Calculated properties

compound  space group  case  theory  remark  result
nitrogen substituting for oxygen in amorphous indium gallium zinc oxide (In:Ga:Zn = 4:1:1)  -  charge -1, as a nitride ion, with N bonded to In at 2.08 Å, In at 2.15 Å, In at 2.24 Å, In at 2.33 Å  r²SCAN  a learned potential made the glass  highest harmonic wavenumber of the defect's atoms, with the host held 637 cm-1; Bader charge of that N -1.51 e
perovskite SrTiO3 with 2 Gd substituting for Sr and 1 Sr vacancy per 8 formula units  -  lowest arrangement found, stress-free, space group Pmm2, pseudocubic axes a ≤ b ≤ c  PBEsol on r²SCAN+rVV10 geometries  not checked against measurements  mean Born effective charge of Ti along a 6.85 e; mean Born effective charge of Ti along b 6.86 e; mean Born effective charge of Ti along c 5.33 e; mean Born effective charge of O along a -3.15 e; mean Born effective charge of O along b -3.15 e; mean Born effective charge of O along c -2.63 e
amorphous In-Ga oxide (In:Ga = 1:2)  -  hydroxyl's H at interstitial H (charge +1)  HSE06 on r²SCAN geometries  such values missed their lab check, which had only other elements; a learned potential made the glass; some sites include a lasting rearrangement of the glass  size of the quadrupole coupling C_Q of ²H (mean over 8 sites) 0.225 MHz; size of the quadrupole coupling C_Q of ²H (lowest of 8 sites) 0.161 MHz; size of the quadrupole coupling C_Q of ²H (highest of 8 sites) 0.289 MHz; scatter (1σ) of the size of the quadrupole coupling C_Q of ²H (over 8 sites) 0.042 MHz
e + GeH(SiH3) → SiH3 + GeH+ + 2e (dissociative ionization, gas phase)  -  -  B2GP-PLYP-D3(BJ)//ωB97X-D3(BJ)  not checked against measurements  thermochemical threshold energy at 0 K 10.15 eV
nitrogen substituting for oxygen in amorphous InGaZnO4 with a low density of 4.75 g/cm³  -  O site, pre-defect nearest-neighbor distances 1.84 Å (Ga), 2.02 Å (Ga), 2.25 Å (In), 2.35 Å (Zn)  r²SCAN  a learned potential made the glass; not checked against measurements, and a related check on crystals missed; a single hole may be bound too weakly; one site in one model  effective correlation energy U 0.04 eV
a-Al2O3 (7.2 OH/nm²)  -  reaction O-H* + MoO2Cl2 → O-MoO2Cl* + HCl at a full inhibitor layer of isopropanol (bound by iPrOH + OH* → C3H7O* + H2O; 3.6 per nm²), A = 1.11 nm² per cell  rev-vdW-DF2//r²SCAN+rVV10  not checked against measurements; one patch of a glass that a learned potential made; the slab has a lower form  transition-state energy (relative to the separated reactants) 0.26 eV; activation barrier (from the adsorbed state) 0.57 eV; reaction energy (from the separated reactants to the adsorbed products) 0.15 eV; reaction energy (from the separated reactants to the separated products) 0.20 eV
methylated amorphous SiO2 (a model of SiOCH), with 2.8 Si-CH3 and 1.4 OH per nm²  -  reaction phenol → OPh* + H* (by O-H scission, opening one of the surface's Si-O bonds), 1.45 nm² cell  HSE06-D3(BJ)//r²SCAN+rVV10  r2SCAN+rVV10 missed its lab check on barriers; one patch of a glass that a learned potential made; the slab may have a lower form  activation barrier (from the adsorbed state) 1.19 eV; transition-state energy (relative to the separated reactants) 0.26 eV
amorphous Si3N4, surface groups: 4.3 NH2/nm² + 4.3 NH/nm²  -  reaction [C5H7O2]* + Mo(cht)(CO)3 → [C5H7O2]Mo(cht)(CO)2* + CO (Mo(cht)(CO)3 = tricarbonyl(cycloheptatriene)molybdenum) at a full inhibitor layer of acetylacetone (enol) (bound by Hacac + NH2* → C5H7O2* + NH3; 3.4 per nm²), A = 1.16 nm², P = 10 Pa  transition-state theory on HSE06-D3(BJ)//r²SCAN+rVV10  not checked against measurements; an unconfirmed saddle; its edge-sharing tetrahedra may be unusually reactive; one patch of a glass that a learned potential made; the slab has a lower form; with estimated vibrations  Arrhenius activation energy of the reaction from the adsorbed state (250 °C) 1.44 eV; log10 of the rate constant of the reaction from the adsorbed state in s⁻¹ (250 °C) -0.7; log10 of the reverse rate constant in s⁻¹ (250 °C) 8.3; log10 of the reaction probability per collision (250 °C) -13.4
substitutional Sb on the Ni site 3.8 Å below the Ni-terminated δ-Ni2Si(100) surface  -  b < a < c setting  r²SCAN+rVV10 on rescaled rev-vdW-DF2 geometries  the same calculation in rev-vdW-DF2 missed its lab check on pure metals; the clean slab may be magnetic; a host atom moved far off its site; metastable, as a structure with a displaced host atom lies lower  substitution energy (Sb taken from gaseous SbH3 minus 3/2 H2, Ni returned to ferromagnetic solid Ni) 1.98 eV
CrB-type HfPt  -  relaxed using the r2SCAN functional, a the shortest axis and b the longest  r²SCAN  the lattice has imaginary phonons at 295 K in one or more functionals  product ρλ of resistivity and mean free path (constant mean free path, along a) 13.0 ×10⁻¹⁶ Ω m²; product ρλ of resistivity and mean free path (constant mean free path, along b) 20.7 ×10⁻¹⁶ Ω m²; product ρλ of resistivity and mean free path (constant mean free path, along c) 20.5 ×10⁻¹⁶ Ω m²; product ρλ of resistivity and mean free path (constant mean free path, from the conductivity's mean over directions) 17.2 ×10⁻¹⁶ Ω m²
monoclinic P21/c ZrO2 with 12.5% of the cation sites substituted by V and 3.12% left vacant for charge compensation  -  fully relaxed, single Zr27V4O64 SQS  r²SCAN+rVV10  not checked against measurements  Hill bulk modulus 186 GPa; Hill shear modulus 76 GPa
otherwise H-saturated 4H-SiC(000-1)  -  reaction C2H4(g) → C2H4* (addition to dangling bonds; one C atom bonds to each site) at two neighbouring top atoms (bare C and bare C), A = 0.98 nm² per surface cell  RPBE//r²SCAN+rVV10  r2SCAN+rVV10 missed its lab check on barriers; a spin crossing wasn't calculated; a structure isn't fully relaxed; its electronic state is in doubt  activation barrier (from the adsorbed state) 0.16 eV; overall barrier (largest rise from any state to a later one) 0.33 eV
SiF adsorbed on the Mo (321) facet  -  -  RPBE//rev-vdW-DF2  the same calculation in rev-vdW-DF2 missed its lab check  formation energy (against HF(g), SiH4(g) and H2(g)) -2.54 eV
bare (111)-oriented Cu2O surface  -  ordered monolayer of the thiol C8H18S (R-SH → RS* + H*, R = octyl, H* on a surface anion), 4.84 molecules/nm², 3 per cell  rev-vdW-DF2  this kind of calculation missed its lab check; such changes were mostly too negative; a non-stoichiometric surface may be more stable; the molecules pull a cation off the surface, and may etch it  change in work function on coating (the step in the vacuum level, with no band bending) -1.58 eV
HfO2  Pca21  Cr interstitial (Cr_i)  r²SCAN with HSE06 band edges  a lower state may be missing; a further charge may be stable; the carriers may be the host's own; a charge may not be stable  highest stable charge 5 e
Cp adsorbates on NbSi2(10-12) with Si termination  -  in-plane cell area 2.05 nm²  rev-vdW-DF2  not checked against measurements  mean formation energy per adsorbate (0.5 per nm², against CH4(g) and H2(g)) 5.08 eV; mean formation energy per adsorbate (1.0 per nm², against CH4(g) and H2(g)) 5.11 eV; mean formation energy per adsorbate (1.5 per nm², against CH4(g) and H2(g)) 5.22 eV; mean formation energy per adsorbate (2.0 per nm², against CH4(g) and H2(g)) 5.29 eV; mean formation energy per adsorbate (2.4 per nm², against CH4(g) and H2(g)) 5.35 eV; mean formation energy per adsorbate (3.4 per nm², against CH4(g) and H2(g)) 5.44 eV
interstitial molecular O2 in amorphous indium gallium oxide (In:Ga = 1:1)  -  at a site beside a void where it rests at charge 0 as a triplet O2 molecule, with O bonded to In at 2.43 Å, and O bonded to In at 2.42 Å  HSE06 (relaxed in HSE06)  a learned potential made the glass; not checked against measurements, and a related check on crystals missed; one site in one model  effective correlation energy U 0.74 eV
amorphous-phase HfSiO4  -  reaction Hf-O + H2O → Hf-OH + H-O of one molecule with one Hf-O bond, at a representative 1.98 Å Hf–O bond, with the attacked Hf coordinated by 6 O, and the leaving O by 1 Si and 1 Hf at 134° to that bond  PBE0-D3(BJ) on r²SCAN+rVV10 geometries  barely checked against measurements; a learned potential made the glass; other bonds change too; probably about 0.2 eV too low, to judge by coupled cluster on molecules; the search is unsure in glasses with a metal; the attacked bond doesn't fully break  transition-state energy (relative to the free gas and the empty glass) 0.60 eV
Ta2N  P-3m1  B randomly substituted for N, 3.0 defects per 100 lattice sites, i.e. 9% of the N sublattice, static lattice, directionally averaged  PBEsol + Kubo-Greenwood  not checked against measurements; the extrapolation to zero broadening is over 20% unsure  residual resistivity 8.2 μΩ cm; residual resistivity per defect concentration 2.7 μΩ cm per % of sites
amorphous GaZnO_x (Ga/Zn = 5/1)  -  Zn atom (neighbours O at 1.89, 1.92 and 1.97 Å; nearest metal Ga at 2.91 Å; 2.0 Å from the defect) at an O vacancy holding one H (charge 0; as H on metal; the missing O was bonded to 2 Ga and 1 Zn; nearest metals Ga at 1.8 Å, Zn at 2.0 Å, Ga at 2.2 Å, Ga at 2.6 Å and Ga at 2.8 Å)  HSE06 on r²SCAN geometries  not checked against measurements; a learned potential made the glass; the isotropic part lacks core polarization; this form is never the stable one in HSE06  isotropic ⁶⁷Zn hyperfine coupling 135 MHz; principal ⁶⁷Zn hyperfine value (smallest in size) 127 MHz; principal ⁶⁷Zn hyperfine value (middle in size) 128 MHz; principal ⁶⁷Zn hyperfine value (largest in size) 149 MHz
one adsorbed Cu atom at an A-type step (square, {100}-like step face) on Cu(111)  -  -  r²SCAN+rVV10  -  distance to the nearest Cu atom (at the step's foot) 2.37 Å; Bader charge (at the step's foot) 0.01 e; magnitude of its Hirshfeld spin moment (at the step's foot) 0.00 μB
bare, distorted (100) surface of cubic TaN  -  surface Ta atom (bonded to 3 N, and to N and F of the adsorbate; 0.3 Å above the adsorbate-free surface's top heavy atom) beside reacted NF3 (split into N (on Ta) and 3 × F (on Ta)), surface concentration Γ = 0.65 nm⁻²  r²SCAN on r²SCAN+rVV10 geometries  the thin slab distorts; the surface is metastable, as it has a lower form; other products may be lower  Bader charge of Ta (ground state) 2.49 e; Bader charge of Ta (with the core hole, counting its charge) 2.13 e
O-deficient, Ca-doped monoclinic Hf0.5Zr0.5O2 (P21/c), 3.12% of cation sites holding Ca and 1.56% of O sites empty for charge neutrality  -  epitaxial constraint: polar phase (001), biaxial strain +2%, orientation of lowest energy for this phase, 1 SQS, Zr16Hf15CaO63  HSE06 on r²SCAN+rVV10 geometries  not checked against measurements  highest filled level relative to the polar Pca21 film's (aligned at the anions) 0.06 eV; lowest empty level relative to the polar Pca21 film's (aligned at the anions) 0.34 eV
NHCH2CH2N adsorbed on Al/Ni-terminated NiAl(110)  -  -  rev-vdW-DF2  -  shortest bond from adsorbate N to surface Al 1.90 Å; shortest bond from adsorbate N to surface Ni 1.99 Å; longest N-C bond length within the adsorbate 1.48 Å; longest C-H bond length within the adsorbate 1.11 Å; C-C bond length within the adsorbate 1.53 Å; N-H bond length within the adsorbate 1.03 Å